First-principles data

formula; symmetry; system; method; result
MoZn3; Pm-3m; neutral C interstitial, cell size N_atoms = 32; HSE06; density of states within about 0.4 eV of the Fermi level 0.148 states/eV per atom
AlMg2Rh2; P4/mbm; (100) surface plane, 12.6 Å thick film; SevenNet-l3i5 (machine-learned potential); surface energy 1.62 J/m²
O8SiSrV2; P-3; neutral O monovacancy (3-fold site), cell size N_atoms = 36; HSE06; "calculated gap between filled and empty levels 2.475 eV; net spin moment of the cell 2 μB"
Au2I4RbTl; I222; (001) surface plane, 4.3 Å thick film; HSE06; calculated smallest direct gap 4.117 eV